Calculated properties

| compound | case | method | remark | log10 uptake rate ratio (H-terminated Si/SiO2) at 150 °C | log10 uptake rate ratio (H-terminated Si/SiO2) at 250 °C | log10 uptake rate ratio (H-terminated Si/SiO2) at 350 °C |
|---|---|---|---|---|---|---|
| H-terminated Si(100)-(2×1) (one H per dimer atom) vs. a-SiO2 (4.1 OH/nm²) | initial uptake of bis(2,4-dimethylpentadienyl)ruthenium with no inhibitor, precursor at 10 Pa | transition-state theory on r2SCAN+rVV10 (no better than guessing on published processes) | this method missed its lab check on sticking probabilities; first steps on ideal surfaces, not a film's selectivity; one patch of a glass that a learned potential made; the slab has a lower form; this approach missed its lab check on selectivity; uptake on H-terminated Si may be too low; uptake on SiO2 is rough | -8.6 | -8.4 | -7.5 |